Simulation summary

NaCl-type zirconium monophosphide by r2SCAN + spin-orbit coupling + Boltzmann transport (remark: the same calculation in r2SCAN missed its lab check) → phonon-limited electrical resistivity at 295 K 27.8 uOhm cm, phonon-limited electrical resistivity at 373 K 35.5 uOhm cm